DFT results

compound  case  functional  remark  result
an O vacancy with 2 N in place of 2 O beside it near the interface of amorphous SiO2 on amorphous InGaZnO4  3.3 Å into the amorphous InGaZnO4 from interface 1  r2SCAN  one site in one model; the glass itself may hold the carrier; includes a wider rearrangement of the stack; an unsure charge correction; the same calculation in HSE06 missed its lab check  thermodynamic charge-state transition energy (+6/+5) measured from the valence band top of amorphous InGaZnO₄ 0.73 eV; thermodynamic charge-state transition energy (+5/0) measured from the valence band top of amorphous InGaZnO₄ 1.20 eV
near-interfacial V_O defect with one Se atom added, a-Al₂O₃ on a-InGaZnO₄  d_int = 0.2 Å (in a-InGaZnO₄, from interface #1)  HSE06  one site in one model; one charge is only metastable; the glass itself may hold the carrier; includes a wider rearrangement of the stack; its depth differs with its charge; this method missed its lab check  thermodynamic charge-state transition energy (+2/+1) measured from the valence band top of amorphous InGaZnO₄ 2.78 eV